Computed values

- BaZrMoN4 (P2_1/m): r2SCAN + SOC spin splitting of the valence band 0.00 meV, valence-band spin-splitting coefficient α 0.00 eV Å, spin splitting of the conduction band 0.00 meV, CB spin-splitting coefficient α 0.00 eV Å
- NaCa2SbCl8 (P2/m): r2SCAN + SOC spin splitting of the valence band 0.00 meV, valence-band spin-splitting coefficient α 0.00 eV Å, spin splitting of the conduction band 0.00 meV, CB spin-splitting coefficient α 0.00 eV Å
- Na3AsS3 (P2_13): r2SCAN + SOC spin splitting of the valence band 16 meV, spin splitting of the conduction band 7 meV
- C4H6CdO6 (P-1): r2SCAN + SOC spin splitting of the valence band 0.00 meV, valence-band spin-splitting coefficient α 0.00 eV Å, spin splitting of the conduction band 0.00 meV, CB spin-splitting coefficient α 0.00 eV Å
- CsTlHgCl4 (P2_1/m): r2SCAN + SOC spin splitting of the valence band 0.00 meV, valence-band spin-splitting coefficient α 0.00 eV Å, spin splitting of the conduction band 0.00 meV, CB spin-splitting coefficient α 0.00 eV Å
- Cs2In3Cl5 (C2/m): r2SCAN + SOC spin splitting of the valence band 0.00 meV, valence-band spin-splitting coefficient α 0.00 eV Å, spin splitting of the conduction band 0.00 meV, CB spin-splitting coefficient α 0.00 eV Å
- Al2Te5 (C2/m): r2SCAN + SOC spin splitting of the valence band 0.00 meV, valence-band spin-splitting coefficient α 0.00 eV Å, spin splitting of the conduction band 0.00 meV, CB spin-splitting coefficient α 0.00 eV Å
- AgScF4 (Cmmm): r2SCAN + SOC spin splitting of the valence band 0.00 meV, valence-band spin-splitting coefficient α 0.00 eV Å, spin splitting of the conduction band 0.00 meV, CB spin-splitting coefficient α 0.00 eV Å
- Fr2ThF6 (Immm): r2SCAN + SOC spin splitting of the valence band 0.00 meV, valence-band spin-splitting coefficient α 0.00 eV Å, spin splitting of the conduction band 0.00 meV, CB spin-splitting coefficient α 0.00 eV Å
- LiBiIn4S8 (R3m): r2SCAN + SOC spin splitting of the valence band 4 meV, spin splitting of the conduction band 0.00 meV
- MgZn2Cl6 (Ibam): r2SCAN + SOC spin splitting of the valence band 0.00 meV, valence-band spin-splitting coefficient α 0.00 eV Å, spin splitting of the conduction band 0.00 meV, CB spin-splitting coefficient α 0.00 eV Å
- monoclinic Rb2KInF6: r2SCAN + SOC spin splitting of the valence band 0.00 meV, valence-band spin-splitting coefficient α 0.00 eV Å, spin splitting of the conduction band 0.00 meV, CB spin-splitting coefficient α 0.00 eV Å
- K2ScHBr6 (P-1): r2SCAN + SOC spin splitting of the valence band 0.00 meV, valence-band spin-splitting coefficient α 0.00 eV Å, spin splitting of the conduction band 0.00 meV, CB spin-splitting coefficient α 0.00 eV Å
- Y3Ag3HfTe8 (R-3m): r2SCAN + SOC spin splitting of the valence band 0.00 meV, valence-band spin-splitting coefficient α 0.00 eV Å, spin splitting of the conduction band 0.00 meV, CB spin-splitting coefficient α 0.00 eV Å
- C5H9FN2O3 (P2_12_12_1): r2SCAN + SOC spin splitting of the valence band 2 meV, spin splitting of the conduction band 0.00 meV
- Li2PdF6 (P42/mnm): r2SCAN + SOC spin splitting of the valence band 0.00 meV, valence-band spin-splitting coefficient α 0.00 eV Å, spin splitting of the conduction band 0.00 meV, CB spin-splitting coefficient α 0.00 eV Å
- ZrS2I2 (P-1): r2SCAN + SOC spin splitting of the valence band 0.00 meV, valence-band spin-splitting coefficient α 0.00 eV Å, spin splitting of the conduction band 0.00 meV, CB spin-splitting coefficient α 0.00 eV Å
- La2AgS4 (P21/c): r2SCAN + SOC spin splitting of the valence band 0.00 meV, valence-band spin-splitting coefficient α 0.00 eV Å, spin splitting of the conduction band 0.00 meV, CB spin-splitting coefficient α 0.00 eV Å
- Ag2PbZrCl8 (P-1): r2SCAN + SOC spin splitting of the valence band 0.00 meV, valence-band spin-splitting coefficient α 0.00 eV Å, spin splitting of the conduction band 0.00 meV, CB spin-splitting coefficient α 0.00 eV Å
- InPS4 (I-4): r2SCAN + SOC spin splitting of the valence band 0.00 meV, spin splitting of the conduction band 0.00 meV
- C9H14N2O6 (P21): r2SCAN + SOC spin splitting of the valence band 0.00 meV, spin splitting of the conduction band 0.00 meV
- C12H13CdNO6S2 (P21): r2SCAN + SOC spin splitting of the valence band 0.00 meV, spin splitting of the conduction band 1 meV
- K2MgSiO4 (Pca21): r2SCAN + SOC spin splitting of the valence band 0.00 meV, spin splitting of the conduction band 0.00 meV
- RbNa2B6O10Cl (P2_12_12_1): r2SCAN + SOC spin splitting of the valence band 0.00 meV, spin splitting of the conduction band 0.00 meV
- CeAcTaN4 (Cmcm): r2SCAN + SOC spin splitting of the valence band 0.00 meV, valence-band spin-splitting coefficient α 0.00 eV Å, spin splitting of the conduction band 0.00 meV, CB spin-splitting coefficient α 0.00 eV Å
- Rb3K3MgBr8 (R-3m): r2SCAN + SOC spin splitting of the valence band 0.00 meV, valence-band spin-splitting coefficient α 0.00 eV Å, spin splitting of the conduction band 0.00 meV, CB spin-splitting coefficient α 0.00 eV Å
- C5H5ClN2 (P2_1/c): r2SCAN + SOC spin splitting of the valence band 0.00 meV, valence-band spin-splitting coefficient α 0.00 eV Å, spin splitting of the conduction band 0.00 meV, CB spin-splitting coefficient α 0.00 eV Å
- Mg2Al2Se5 (P-3m1): r2SCAN + SOC spin splitting of the valence band 0.00 meV, valence-band spin-splitting coefficient α 0.00 eV Å, spin splitting of the conduction band 0.00 meV, CB spin-splitting coefficient α 0.00 eV Å
- FrOH·H2O (Amm2): r2SCAN + SOC spin splitting of the valence band 0.00 meV, spin splitting of the conduction band 1 meV, CB spin-splitting coefficient α 0.10 eV Å
- TlPHS3 (C2/m): r2SCAN + SOC spin splitting of the valence band 0.00 meV, valence-band spin-splitting coefficient α 0.00 eV Å, spin splitting of the conduction band 0.00 meV, CB spin-splitting coefficient α 0.00 eV Å
- NaH6TeO6F (R3): r2SCAN + SOC spin splitting of the valence band 2 meV, spin splitting of the conduction band 0.00 meV
- RhSbS3 (P2_1/m): r2SCAN + SOC spin splitting of the valence band 0.00 meV, valence-band spin-splitting coefficient α 0.00 eV Å, spin splitting of the conduction band 0.00 meV, CB spin-splitting coefficient α 0.00 eV Å